[HSE] tetragonal ordered Ta0.75Nb0.25Mo [P4/mmm]: electronic density of states near the Fermi level (within about 0.4 eV) = 0.618 states/eV per atom
[r²SCAN] rhombohedral TiBiAl2O6 [R3] (remark: doubtful: the run may have ended in a false, metastable or unconverged electronic or spin state): electronic density of states near the Fermi level (within about 0.4 eV) = 0.275 states/eV per atom
[GGA-PBEsol] orthorhombic YIrSi [Pnma]: electronic density of states near the Fermi level (within about 0.4 eV) = 0.436 states/eV per atom
[r2SCAN+D3(BJ)] 6R-TaSe2, copper replacing tantalum (Cu_Ta) (site 1 of 2), 1 out of 8 (remark: doubtful: the cells may differ in a second way, such as a distortion that only some of them made, so their differences needn't come from the stated change): electronic density of states near the Fermi level (within about 0.4 eV) = 0.506 states/eV per atom
[r²SCAN] tetragonal La2AuIn8 [P4/mmm], palladium replacing gold (Pd_Au), 1 out of 4: electronic density of states near the Fermi level (within about 0.4 eV) = 0.418 states/eV per atom
[HISS] Ta3WS6Te2 [P1]: electronic density of states near the Fermi level (within about 0.4 eV) = 0.375 states/eV per atom
[r²SCAN] Y6C3Se2 [C2/m]: electronic density of states near the Fermi level (within about 0.4 eV) = 0.368 states/eV per atom
[r²SCAN] tetragonal Ca6VO8 [I4/mmm] (remark: doubtful: the average over energy may be far from the value at the Fermi level itself, and can even change the other way): electronic density of states near the Fermi level (within about 0.4 eV) = 0.270 states/eV per atom